First-principles data

rocksalt MgO with 2 B_Mg and 2 N_O per 16 f.u., lowest arrangement found, stress-free, space group Cc, pseudocubic axes a ≤ b ≤ c, single domain at 0 K and fixed strain / r2SCAN+rVV10 with PBEsol's Born charges and ε∞ (remark: not checked against measurements; the rock-salt cell is probably only metastable; r2SCAN+rVV10 misses the rise in permittivity seen in real (Be,Mg)O films) / large-signal permittivity along c over ±1 MV/cm: 10.4 / induced polarization at 1 MV/cm in the stiffer direction along the c axis: 0.83 μC/cm2 / energy-storage density W at E = 1 MV/cm (E ∥ c, stiffer polarity): 0.41 J/cm³ / ΔP$_c$ at 1 MV/cm (E ∥ c, softer sense): 0.83 μC/cm2 / c-axis energy storage density (ESD) at 1 MV/cm for the softer polarity: 0.42 J/cm³
8-formula-unit perovskite SrZrO$_3$ supercell with 1 Bi_Sr and 1 K_Sr, stress-free P1 cell, most stable ordering found, pseudocubic frame with a ≤ b ≤ c, single-domain state at 0 K, strain held fixed / DFT (PBEsol) (remark: not checked against measurements; functionals give different space groups; seems to include a switch that may be irreversible; the cell is polar, so this may be a frozen ferroelectric's response) / dielectric constant along b between fields of ±1 MV/cm: 118 / b-axis induced polarization at E = 1 MV/cm (stiffer bias polarity): 4.51 μC/cm2 / ESD at 1 MV/cm along b (stiffer bias polarity): 2.16 J/cm³ / P$_{ind}$ along b at 1 MV/cm (softer field polarity): 16.29 μC/cm2 / b-axis energy storage density (ESD) at 1 MV/cm in the softer sense: 2.46 J/cm³
perovskite NaTaO3, (110) film at -2% biaxial strain, space group Pnma, pseudocubic axes a ≤ b, single domain at 0 K and fixed strain / DFT (PBEsol) (remark: the same calculation in r2SCAN+rVV10 missed its lab check; the soft mode is very sensitive to the pseudopotentials) / large-signal out-of-plane permittivity over ±1 MV/cm: 168 / field-induced polarization perpendicular to the film at 1 MV/cm: 14.80 μC/cm2 / energy density ∫E dP on charging to 1 MV/cm along the surface normal: 6.45 J/cm³
(001)-oriented SrTiO$_3$/CaTiO$_3$ perovskite superlattice, 1 and 3 cation planes in turn, stress-free, space group Pmc21, pseudocubic axes a ≤ b, single domain at 0 K and fixed strain / DFT (PBEsol) (remark: the same calculation in r2SCAN+rVV10 missed its lab check; omits the quantum motion that keeps real SrTiO3 non-polar) / k value normal to the layers between fields of ±1 MV/cm: 198 / out-of-plane polarisation induced by a field of 1 MV/cm: 17.47 μC/cm2 / energy stored per unit volume at 1 MV/cm along the layer normal: 6.12 J/cm³
a (001) superlattice of rock-salt MgO and ZnO, 3 and 1 cation planes in turn, stress-free, space group P4/mmm, pseudocubic axes a ≤ b, single domain at 0 K and fixed strain / DFT-LDA (remark: not checked against measurements; r2SCAN+rVV10 misses the rise in permittivity seen in real (Be,Mg)O films) / k value normal to the layers between fields of ±1 MV/cm: 11.5 / out-of-plane polarisation induced by a field of 1 MV/cm: 0.93 μC/cm2 / energy stored per unit volume at 1 MV/cm along the layer normal: 0.46 J/cm³
rutile TiO$_2$ supercell (16 formula units) with 1 Sb substituting for Ti and 1 N for O, clamped single-domain crystal at 0 K, lowest-energy atomic arrangement found, optimized at zero stress, space group Cm, referred to ideal rutile axes a ≤ b / DFT (PBEsol) (remark: the same calculation in r2SCAN+rVV10 missed its lab check; functionals disagree on whether it's polar; seems to include a switch that may be irreversible; the cell is polar, so this may be a frozen ferroelectric's response; undoped rutile TiO2 comes out much too soft) / large-signal permittivity along c over ±1 MV/cm: 325 / induced polarization at 1 MV/cm in the stiffer direction along the c axis: 17.35 μC/cm2 / energy-storage density W at E = 1 MV/cm (E ∥ c, stiffer polarity): 7.41 J/cm³ / ΔP$_c$ at 1 MV/cm (E ∥ c, softer sense): 39.98 μC/cm2 / c-axis energy storage density (ESD) at 1 MV/cm for the softer polarity: 7.56 J/cm³
perovskite BaZrO$_3$ supercell of 8 formula units with 2 Ba replaced by Y and another 1 Ba removed, putative ground state (lowest found), stress-free, Pmm2, pseudocubic a ≤ b ≤ c, single domain at 0 K, constant-strain (clamped) response / r2SCAN+rVV10 with PBEsol's Born charges and ε∞ (remark: not checked against measurements; the cell is polar, so this may be a frozen ferroelectric's response) / large-signal permittivity along c over ±1 MV/cm: 32.8 / polarization change ΔP along c under an applied field of 1 MV/cm: 2.82 μC/cm2 / W$_{st}$ (1 MV/cm, E ∥ c): 1.41 J/cm³
perovskite SrTiO3 with 1 Bi for Sr and 1 Sc for Ti in 8 formula units, one quasi-random cell, stress-free, space group R3, pseudocubic axes a ≤ b ≤ c, single domain at 0 K and fixed strain / DFT (PBEsol) (remark: the same calculation in r2SCAN+rVV10 missed its lab check; the cell is polar, so this may be a frozen ferroelectric's response; omits the quantum motion that keeps real SrTiO3 non-polar) / large-signal permittivity along c over ±1 MV/cm: 71.3 / induced polarization at 1 MV/cm in the stiffer direction along the c axis: 5.01 μC/cm2 / energy-storage density W at E = 1 MV/cm (E ∥ c, stiffer polarity): 2.41 J/cm³ / ΔP$_c$ at 1 MV/cm (E ∥ c, softer sense): 7.43 μC/cm2 / c-axis energy storage density (ESD) at 1 MV/cm for the softer polarity: 4.10 J/cm³